a (100)-oriented Tb₂CdGe₂ surface [P4/mbm, #127] was studied in DFT (r2SCAN), where its work function Φ equals 4.02 eV.
CuTi2N3 [R-3m] (no spin) was studied in DFT (r2SCAN), where its D_calc equals 5.16 g/cm3 and its cohesive energy equals 5.86 eV/atom.
a (310)-oriented Co₇Ge₃ surface [C2/m, #12] was studied in DFT (r2SCAN), where its work function Φ equals 4.55 eV.
BaCoO₂ [P3₁21, #152] was studied in r²SCAN+U, where its current spin polarization along the optimal direction equals 0.00 %, its largest altermagnetic band splitting equals 0.00 eV and its avg. altermagnetic splitting ΔE_avg equals 0.000 eV.
HfTa₃Mn₃Fe₄Zn [P3m1, #156] (pair: Fe Mn) was studied in a learned potential, where its minimum MLIP antisite pair formation energy (cells relaxed with the MLIP, not with DFT) equals 0.02 eV and its MLIP energy of the most stable alternative ordering relative to the crystal (smallest cells, or any cell if clearly below the crystal, relaxed with the MLIP but not DFT) equals 1 meV per atom.
Within hybrid DFT (HSE06), Cd₂NiO₂(OH)₂ [R-3m, #166] is found to have a calculated bandgap energy of 2.33 eV.
Within DFT (r2SCAN), Hf3Se [Cmcm] is found to have a volume per atom of 20.0 Å^3/atom.
MnCuP [P-62m] was studied in DFT (r2SCAN), where its total magnetic moment per atom equals 0.00 μ_B/atom.